DFT results

crystal & space group & system & method & conduction-band effective mass [m_0] & experimental value \\
\hline
zinc-blende cadmium sulphide & - & -2.25% biaxial strain parallel to (111) & GGA-PBE & 0.12 & unstrained CdS (phase not stated): electron mass = 0.2 m_e (isotropic) \\
cesium auride (CsAu) & Pm$\bar{3}$m, cubic & - & r²SCAN & 0.24 & - \\